First-principles data

Within DFT (PBEsol), rock-salt hafnium nitride [Fm3̄m] is found to have a mean density of states in a window of roughly ±0.2 eV centred on EF of 0.302 states/eV per atom and a mean carrier speed at the Fermi energy of 10.90 10⁵ m/s.
cubic ScAg₂Mg [Fm3̄m] (ε_biax = -3.6% in the (110) plane, all other strains zero) was studied in DFT (PBE), where its mean density of states in a window of roughly ±0.2 eV centred on EF equals 0.669 states/eV per atom, its mean carrier speed at the Fermi energy equals 5.032 10⁵ m/s, its strain energy Es equals 32.56 meV/atom and its direction-averaged in-plane stress σip (positive for tension) equals -8.166 GPa.
Within r2SCAN meta-GGA, hcp niobium [P6₃/mmc] is found to have a mean density of states in a window of roughly ±0.2 eV centred on EF of 1.303 states/eV per atom and a mean carrier speed at the Fermi energy of 4.840 10⁵ m/s.
Within rVV10, tetragonal Cd₃NiO₄ [I4mm] (remark: doubtful) is found to have a mean density of states in a window of roughly ±0.2 eV centred on EF of 0.106 states/eV per atom.
alpha-Zr [P63/mmc] (+2% uniaxial strain along [11-20]) was studied in DFT (PBEsol), where its mean density of states in a window of roughly ±0.2 eV centred on EF equals 1.044 states/eV per atom, its mean carrier speed at the Fermi energy equals 3.282 10⁵ m/s, its strain energy Es equals 2.148 meV/atom and its σ_uniaxial (tensile > 0) equals 1.593 GPa.
A 2D sheet of NbMo₂S₃Se₃ was studied in GFN1-xTB (tight binding), where its mean density of states in a window of roughly ±0.2 eV centred on EF equals 0.731 states/eV per atom.
Within rev-vdW-DF2, monoclinic TaPtS₄ [C2/m] (in the TaPtSe₄ lattice) is found to have a mean density of states in a window of roughly ±0.2 eV centred on EF of 0.530 states/eV per atom.
Within optB86b-vdW, trigonal copper gallium sulfide [P3m1] ((101̄0)-plane biaxial strain: +2%) (remark: doubtful: the average over energy may be far from the value at the Fermi level itself, and can even change the other way) is found to have a mean density of states in a window of roughly ±0.2 eV centred on EF of 0.156 states/eV per atom.
Within r2SCAN+SOC, tetragonal CuAu₂Sb₂ [I4/mmm] (in the LiAu₂Sb₂ lattice) is found to have a mean density of states in a window of roughly ±0.2 eV centred on EF of 0.443 states/eV per atom.
Within revPBE, orthorhombic WRuIrPt [Pmm2] is found to have a mean density of states in a window of roughly ±0.2 eV centred on EF of 0.861 states/eV per atom and a mean carrier speed at the Fermi energy of 3.346 10⁵ m/s.
monoclinic VSn₂S₂Se₄ [Cm] (ε_biax = +2.25% in the (001) plane, all other strains zero) was studied in PBE+D3(BJ), where its mean density of states in a window of roughly ±0.2 eV centred on EF equals 0.494 states/eV per atom, its electron spin polarization in an energy window around EF equals 56.95 %, its largest local magnetic moment (spin contribution) equals 1.122 μB, its strain energy Es equals 8.163 meV/atom and its direction-averaged in-plane stress σip (positive for tension) equals 2.535 GPa.
orthorhombic MnFePdPt [Pmm2] was studied in DFT-LDA (remark: not the ground state), where its mean density of states in a window of roughly ±0.2 eV centred on EF equals 1.082 states/eV per atom, its mean carrier speed at the Fermi energy equals 2.847 10⁵ m/s, its electron spin polarization in an energy window around EF equals -12.06 % and its largest local magnetic moment (spin contribution) equals 3.291 μB.